Crystal, Space group, Functional, Result
NpGa₂, "P6/mmm, No. 191", DFT-PBEsol, lattice constant a 4.729 Å; lattice constant c 2.770 Å; density 11.65 g/cm³; mean distance to the nearest neighbour 2.744 Å; mean distance from Ga to its 11 nearest neighbours 2.918 Å
LaIrAs, I41md, DFT-r2SCAN, lattice constant a 4.220 Å; lattice constant c 14.94 Å; density 10.14 g/cm³; mean distance to the nearest neighbour 2.710 Å; mean distance from La to its 12 nearest neighbours 3.243 Å
UCo₄Sn, "F-43m, No. 216", DFT-PBEsol, lattice constant a 6.859 Å; density 12.20 g/cm³; mean distance to the nearest neighbour 2.542 Å; mean distance from Co to its 6 nearest neighbours 2.425 Å
Rb₂AgP, "Cmcm, No. 63", DFT-HSE06, lattice constant a 10.39 Å; lattice constant b 7.916 Å; lattice constant c 6.208 Å; density 4.030 g/cm³; mean distance to the nearest neighbour 2.985 Å; mean distance from Ag to its 2 nearest neighbours 2.453 Å